First-principles data

Formula & System & Functional & Remark & Shift in adsorption energy vs. the clean surface (positive if weaker) [eV] \\
\hline
Co(acac)2 adsorbed on Co/Si-terminated CoSi(100) precovered with 6.4 Cl per nm² & 1.56 nm² cell, acac: acetylacetonate & optB88-vdW//rev-vdW-DF2 & the same calculation in rev-vdW-DF2 missed its lab check on clean surfaces; it binds differently on the clean surface & 1.37 \\